Task: estimate the r2SCAN+SOC result for the (100) surface plane of Si2CSn (space group Fmm2) (16.5 Å film).
Answer: electron affinity 4.09 eV